Simulation summary

[r²SCAN] rhombohedral Ba3Ta2O8 (space group No. 166): formation energy = -3.23 eV per atom
[r²SCAN] monoclinic ZnIn2SeS3 (space group No. 10): formation energy = -0.81 eV per atom
[r²SCAN+U] tetragonal Ni18MnO20 (space group No. 139): crystal density = 6.52 g/cm³, energy relative to competing phases = 6 meV atom⁻¹
[r²SCAN] hexagonal CaCdGe(11-21) slab (space group No. 189): γ_surf = 0.84 J/m²